DFT results

- SO2Cl2 (space group Fdd2), at 2 GPa: HLE17 (remark: doubtful) mean electron mass 1.92 electron masses